PBEsol predicts that BaCaAs2 (P-6m2, No. 187) ([1-100] axis strained uniaxially by +2%) (remark: without LO-TO splitting) has an ω_max(Γ) of 221 cm⁻¹.

MS1 predicts that TaZnGe2 (P4/mmm, No. 123) has a N(E) within ~0.2 eV of EF of 0.417 states/eV per atom and a Fermi-surface average of vF of 8.015 10⁵ m/s.

HSE12s+SOC gives HfCoZn (Cmcm, No. 63) ([100] axis strained uniaxially by +1.5%) a volume of 15.7 A^3/atom.

MACE-MPA-0 (machine-learned potential) gives Al4SiO8 (C2/m, No. 12) a modulus of rigidity (Hill average) of 107.3 GPa, a Young's modulus E in the Hill approximation of 270.2 GPa, a Poisson's ratio (Voigt–Reuss–Hill average) of 0.259, a longitudinal acoustic velocity (polycrystalline average) of 9.796 km/s, a polycrystalline transverse sound velocity of 5.585 km/s and a Debye temperature from elastic constants of 863.5 K.